Computed values

Q: What does PBEsol on HSE06 geometries give for an O vacancy with added 2 F (charge -2; 0.2 Å into the amorphous SiO2 from the interface; nearest its centre are F at 1.1 Å, F at 1.7 Å and O at 2.1 Å) in a stack of amorphous SiO2 with a monoclinic HfO2(001) overlayer (remark: atoms' shifts narrowly missed their lab check; one small model of the interface; atoms move off their sites)?
A: The defect-induced Hf 4f BE shift in the initial-state approximation (one atom, 4.3 Å from the defect center) is -0.50 eV.